Computed values

Compound & Space group & Method & Calculated Eg [eV] \\
\hline
Pb7Se6Te & R3m, rhombohedral & hybrid DFT (HSE06) & 1.18 \\